| crystal | space group | case | method | remark | result |
|---|---|---|---|---|---|
| Tl2CO3 | C2/m | (001) surface, 6.4 Å film | hybrid DFT (HSE06) | - | ionisation energy 6.20 eV |
| TiNb15 | Pm-3m | neutral Nb vacancy (site 3 of 4), 32-atom cell, Ti-rich | r²SCAN+SOC | - | formation energy 2.45 eV |
| TaIrZn2 | F-43m | (110) surface, 8.7 Å film | r²SCAN+SOC | - | workfunction 4.66 eV |
| Ba₂ZrTaO₆ | No. 225 | - | hybrid DFT (HSE06) | - | enthalpy of formation -3.17 eV per atom |
| Ca₆ZnAl | No. 12 | neutral calcium vacancy (12-fold site), 32-atom cell, chemical potentials of the pure elements | DFT (PBEsol) | - | formation energy 1.13 eV |
| La₅Lu₃Si₈O₂₈ | No. 1 | - | SG4 | doubtful | electron effective mass 1.82 mₑ |
| Ta₁₂Cr(10-11) surface | No. 166 | t_film = 9.2 Å | r²SCAN+SOC | doubtful: it includes the strain energy of another functional's geometry | specific surface energy 2.60 J/m2 |
| TaTi₂Sn₂Se₁₀ | No. 12 | - | MS-PBEl | - | mean density of states in a window of roughly ±0.4 eV centred on E_F 0.294 states/eV per atom |
| AuSn₄Sb₂ | No. 12 | - | PET-OMAD-S (machine-learned potential) | - | B_0 38 GPa |
| Al₅P₃As₂ | - | (010) surface slab, slab thickness ca. 8 Å, Miller indices {110} in the underlying cubic lattice, N substitution at the outermost As positions | HISS | - | computed energy gap 2.33 eV |
| Ti₃Fe₂Pd | - | (110) surface slab, thickness ≈ 8 Å, indices referred to the ordered cell | DFT (r2SCAN) | - | workfunction 4.35 eV |
| SrMg₂AuGa(100) surface | No. 107 | t_film = 8.9 Å | TM | doubtful: it includes the strain energy of another functional's geometry | specific surface energy 0.98 J/m2 |
| SrMgRh₄ | No. 216 | - | DFT-LDA | - | enthalpy of formation -0.18 eV per atom |
| CaIrGaAl | No. 160 | - | DFT (r2SCAN) | - | unit-cell edge length a 4.282 Å; c-axis lattice parameter 15.77 Å |
| CuAg₂TaSSe₃ | No. 8 | - | PET-OMat-S+D3(BJ) (machine-learned potential) | - | VRH shear modulus G 15.49 GPa; VRH-averaged elastic modulus E 39.83 GPa; maximum zone-centre vibrational frequency of the computational cell 374.9 1/cm; energy relative to the composition-weighted average of Ag₃TaSSe₃ and Cu₃TaSSe₃ in their R3m forms -7.798 meV atom⁻¹; Poisson's ratio from the Hill-averaged bulk and shear moduli 0.285; polycrystalline longitudinal elastic wave velocity v_l 2.940 km s⁻¹ |
| Y₂Cu₂Se | No. 187 | - | PET-OMAD-S (machine-learned potential) | - | atomic volume 20.8 Å³ per atom |